At the LAK level, tetragonal Y<sub>2</sub>Hf<sub>2</sub>O<sub>5</sub>Se<sub>2</sub> (I4/mmm, tetragonal) (under an applied pressure of 4 GPa) shows a theoretical band gap of 2.73 eV.